When ferroelectric LN (space group #161) is calculated with HSE06+BSE, the binding energy of the lowest direct exciton is 0.700 eV, the energy of the lowest bright exciton is 4.566 eV and the refractive index at 589 nm with excitons is 2.365. Measurements on it find a refractive index of 2.2 (at 1060 nm, 298 K).